[r²SCAN+rVV10] TaF4 (I4/mmm): mean atomic volume = 12.8 A^3/atom